Computed values

| compound | space group | system | theory | remark | result |
|---|---|---|---|---|---|
| sixfold-coordinated site on GaF<sub>3</sub>(01-12) | - | ligand transfer F* + SiHCl(CH3)2 → Cl* + SiHF(CH3)2, which hands Cl to a top Ga atom (originally bonded to 6 F), 2.01 nm² supercell | RPBE//r2SCAN+rVV10 | r2SCAN+rVV10 missed its lab check on barriers; a lower path may exist; a more strongly bound state lies off this path | max_(i<j) (E<sub>j</sub> − E<sub>i</sub>) along the reaction path, including desorption 0.78 eV |
| ferroelectric o-phase (Pca21) Hf<sub>0.5</sub>Zr<sub>0.5</sub>O<sub>2</sub> (001) layer between two grounded Ti-terminated TiN (111) contacts | - | 8 cation planes thick, ordered alloy, rock-salt TiN strained to fit the film, abrupt single-domain model, polarization counted from cubic fluorite, with Pt in place of the metal of the electrode's first plane at its top interface, polarized toward the top interface, planes counted from the interface that the polarization points away from | r2SCAN+rVV10 | not checked against measurements; an electrode reconstructed | cation–anion polar displacement along the film normal in cation plane 2 0.34 Å; cation–anion polar displacement along the film normal in cation plane 3 0.35 Å; cation–anion polar displacement along the film normal in cation plane 4 0.36 Å; cation–anion polar displacement along the film normal in cation plane 5 0.36 Å; cation–anion polar displacement along the film normal in cation plane 6 0.37 Å; cation–anion polar displacement along the film normal in cation plane 7 0.38 Å |
| a single W adatom on graphene | - | - | rev-vdW-DF2 | the same calculation in r2SCAN+rVV10 missed its lab check on barriers; the saddle is unconfirmed; assumes that the spin changes freely along the path; functionals disagree on its spin | hopping diffusion barrier E<sub>hop</sub> along the lowest-barrier direction 0.072 eV |
| CdMg<sub>3</sub>Te<sub>4</sub> | P-43m | Ir<sub>Cd</sub> defect, ordered phase of the alloy | r2SCAN+rVV10 with HSE06 band edges | such peaks were too low in GaN | vertical emission energy for radiative electron capture by the +1 state 1.57 eV |